Simulation summary

PBEsol predicts that CrIr$_{2}$ (space group Cmcm, no. 63) (remark: without LO-TO splitting) has a maximum zone-center phonon frequency (no LO-TO splitting) of 289 1/cm.
PBEsol gives CaRhGa3 (space group I4mm) (remark: without LO-TO splitting) a maximum zone-center phonon frequency (no LO-TO splitting) of 249 1/cm.
PBEsol predicts that RhCo$_{4}$Pt$_{3}$ (space group C2/m, no. 12) (remark: without LO-TO splitting) has a maximum zone-center phonon frequency (no LO-TO splitting) of 273 1/cm.
r2SCAN predicts that V2FeGa (space group Ama2) (remark: without LO-TO splitting) has a maximum zone-center phonon frequency (no LO-TO splitting) of 319 1/cm.
PBEsol gives Y2RuCo (space group Fm-3m) (remark: without LO-TO splitting) a maximum zone-center phonon frequency (no LO-TO splitting) of 188 1/cm.
rVV10 predicts that MgSnGe$_{2}$O$_{6}$ (space group R3, no. 146) (remark: without LO-TO splitting) has a maximum zone-center phonon frequency (no LO-TO splitting) of 591 1/cm.
Stillinger-Weber (force field) predicts that HgZn$_{2}$Se$_{2}$Te (space group P3m1, no. 156) (remark: without LO-TO splitting) has a maximum zone-center phonon frequency (no LO-TO splitting) of 313 1/cm.
PBEsol gives YSc$_{2}$Al (space group P4mm, no. 99) (remark: without LO-TO splitting) a maximum zone-center phonon frequency (no LO-TO splitting) of 260 1/cm.
PBEsol predicts that Zr$_{2}$V$_{3}$Pt (space group P6$_{3}$/mmc, no. 194) (remark: without LO-TO splitting) has a maximum zone-center phonon frequency (no LO-TO splitting) of 319 1/cm.
EAM (force field) gives Mg$_{2}$PtAl (space group P6$_{3}$/mmc, no. 194) (remark: without LO-TO splitting) a maximum zone-center phonon frequency (no LO-TO splitting) of 290 1/cm.
PBEsol predicts that MoCo$_{3}$Ni$_{4}$ (space group I4/mmm, no. 139) (remark: without LO-TO splitting) has a maximum zone-center phonon frequency (no LO-TO splitting) of 272 1/cm.
PBEsol gives Co$_{2}$Ag$_{2}$Cu (space group R3m, no. 160) (remark: without LO-TO splitting) a maximum zone-center phonon frequency (no LO-TO splitting) of 251 1/cm.
rVV10 gives ZnMoF6 (space group C2/m) (remark: without LO-TO splitting) a maximum zone-center phonon frequency (no LO-TO splitting) of 588 1/cm.
PBEsol gives MgSc2Pt2 (space group P4/mbm) (remark: without LO-TO splitting) a maximum zone-center phonon frequency (no LO-TO splitting) of 271 1/cm.
PBEsol predicts that LaPtAuGa$_{2}$ (space group P4/nmm, no. 129) (remark: without LO-TO splitting) has a maximum zone-center phonon frequency (no LO-TO splitting) of 227 1/cm.
PBEsol predicts that NiCuAl$_{4}$ (space group P-3m1, no. 164) (remark: without LO-TO splitting) has a maximum zone-center phonon frequency (no LO-TO splitting) of 357 1/cm.